Compound & Space group & System & Functional & Remark & Result \\
\hline
HgCd3Se2Te2 & Cmm2 & - & DFT-r2SCAN & - & hole effective mass (harmonic mean over directions) 0.144 m_0; Hill shear modulus 14.39 GPa; E$_{Hill}$ 39.02 GPa; Poisson's ratio (Voigt–Reuss–Hill average) 0.355; polycrystalline longitudinal sound velocity 3.231 km/s \\
rhombohedral BGa$_2$InSb$_4$ & R3m, no. 160 & - & MACE-MPA-0 (machine-learned potential) & - & bulk modulus B 50 GPa \\
Ni2CuAl3 & P-3m1 & on the lattice of Pd2CuAl3 & DFT-r2SCAN & - & lowest Γ-point phonon frequency excluding acoustic modes (imaginary reported as negative) 80.45 1/cm \\
cubic AlO$_4$Ta & F$\bar{4}$3m, no. 216 & - & LC-ωPBE & - & calculated minimum vertical band gap 11.81 eV \\
tetragonal AcGaO$_4$Sr & I4mm, no. 107 & - & SevenNet-0+D3(BJ) (machine-learned potential) & without LO-TO splitting & highest phonon wavenumber at q = 0 (without LO–TO splitting) 607 1/cm \\
CaSc2HfO6 & R-3 & - & DFT-r2SCAN & - & V/N 14.0 A^3/atom \\
triclinic As$_4$Ca$_4$Hg$_3$Zn & P1, no. 1 & - & DFT-r2SCAN & - & conduction-band effective mass 0.23 m_0 \\
cubic AlCo$_3$ & Fm$\bar{3}$m, no. 225 & - & r2SCAN+rVV10 & - & net magnetic moment μ 1.21 μB/atom \\
rhombohedral CsKNb$_2$O$_6$ & R3m, no. 160 & - & HSE12s & - & calculated bandgap energy 4.40 eV \\
cubic Ga$_4$Nb$_3$Ni$_4$Ta & P$\bar{4}$3m, no. 215 & - & DFT-r2SCAN & - & E$_{form}$ -0.43 eV/atom \\
rhombohedral As$_2$Li$_4$Sr & R$\bar{3}$m, no. 166 & - & MN15-L & - & calculated minimum vertical band gap 1.901 eV \\
InSn & Pm-3m & - & DFT-PBEsol & - & V/N 26.1 A^3/atom \\
Hf2Ti2Se3S5 & P1 & - & r2SCAN+rVV10 & - & V/N 22.0 A^3/atom \\
Ta3MoGa2C2 & P3m1 & - & DFT-PBEsol & - & resistivity ρ at 300 K 24.7 μΩ·cm \\
Sc3HfCu2 & P4/mmm & - & PET-OMat-S (machine-learned potential) & - & Hill shear modulus 38.10 GPa; E$_{Hill}$ 99.00 GPa; c$_{11}$ 123.4 GPa; c$_{12}$ 59.45 GPa; c$_{13}$ 65.86 GPa; c$_{33}$ 111.0 GPa \\
AlGa4N3O3 & Pmm2 & - & r2SCAN50 & - & V/N 11.7 A^3/atom \\
cubic Cu$_3$Li & Pm$\bar{3}$m, no. 221 & - & DFT (LDA) & - & lowest Γ-point phonon frequency excluding acoustic modes (imaginary reported as negative) 182.7 1/cm \\
CaMnF6 & R-3m & on the lattice of SrMnF6 & r2SCAN+rVV10 & - & net magnetic moment μ 0.38 μB/atom \\
cubic AuBa$_2$P & Fm$\bar{3}$m, no. 225 & - & DFT-PBEsol & - & conduction-band effective mass 0.12 m_0 \\
tetragonal Ga$_2$PoS$_4$ & I4/m, no. 87 & (001) in-plane biaxial strain of +1.2% & DFT-r2SCAN & without LO-TO splitting & highest phonon wavenumber at q = 0 (without LO–TO splitting) 401 1/cm \\
tetragonal AuCuSi$_2$Sr & I$\bar{4}$m2, no. 119 & -0.8% uniaxial strain parallel to [001] & DFT-PBEsol & - & average DOS within approximately ±0.2 eV of the Fermi level 0.312 states/eV per atom; strain-induced change in total energy 0.428 meV atom⁻¹; applied uniaxial stress (σ > 0 for tension) -0.985 GPa \\
tetragonal Ba$_4$Ge$_3$O$_{10}$ & I4/mmm, no. 139 & +1.5% uniaxial strain parallel to [110] & LC-ωPBE & - & calculated minimum vertical band gap 7.562 eV; strain-induced change in total energy 2.486 meV atom⁻¹; applied uniaxial stress (σ > 0 for tension) 4.073 GPa \\
cubic AgZn$_2$Zr & F$\bar{4}$3m, no. 216 & - & DFT-PBEsol & - & lowest Γ-point phonon frequency excluding acoustic modes (imaginary reported as negative) 134.7 1/cm; electron-phonon coupling parameter 0.480; electronic MFP λ$_e$ (T = 300 K) 5.315 nm \\
cubic Cs$_2$F$_6$KRh & Fm$\bar{3}$m, no. 225 & - & DFT-PBEsol & - & calculated bandgap energy 2.10 eV \\
monoclinic HfPtS$_2$Se$_2$ & Cm, no. 8 & - & rev-vdW-DF2 & without LO-TO splitting & highest phonon wavenumber at q = 0 (without LO–TO splitting) 357 1/cm \\
ScPtNiSn & F-43m & - & DFT-PBEsol & without LO-TO splitting & highest phonon wavenumber at q = 0 (without LO–TO splitting) 228 1/cm \\
tetragonal InVZr$_2$ & P4/mmm, no. 123 & constrained to the Zr$_2$TaIn lattice & DFT-PBEsol & - & c-axis Drude plasma frequency 2.327 eV; (ρλ)_avg over directions 16.09 10⁻¹⁶ Ω m²; ρ$_{0λ}$ within the basal plane 13.19 10⁻¹⁶ Ω m²; out-of-plane (c-axis) ρλ product 28.78 10⁻¹⁶ Ω m² \\
tetragonal AlCu$_2$InS$_4$ & I$\bar{4}$2m, no. 121 & -1.5% uniaxial strain parallel to [001] & DFT-HSE06 & without LO-TO splitting & highest phonon wavenumber at q = 0 (without LO–TO splitting) 453 1/cm \\
tetragonal AuIn$_4$Pd & P4/mmm, no. 123 & - & DFT-r2SCAN & - & lattice constant a 4.542 Å; cell parameter along the c axis 6.586 Å; density ρ 9.323 g cm⁻³; mean NN distance 2.783 Å \\
tetragonal Br$_5$ClHfRb$_2$ & I4mm, no. 107 & - & DFT-r2SCAN & without LO-TO splitting & highest phonon wavenumber at q = 0 (without LO–TO splitting) 292 1/cm \\
tetragonal In$_2$S$_4$Te & I4/m, no. 87 & - & DFT-PBEsol & - & static ε$_r$ 16.9 \\
orthorhombic ordered Sn$_{0.75}$Ge$_{0.25}$O$_2$ & Pmmm, no. 47 & - & DFT-r2SCAN & - & lowest Γ-point phonon frequency excluding acoustic modes (imaginary reported as negative) 89.92 1/cm; average lattice thermal conductivity at 300 K 20.82 W m-1 K-1; κ$_l$,avg (300 K, no isotope scattering) 21.49 W m-1 K-1 \\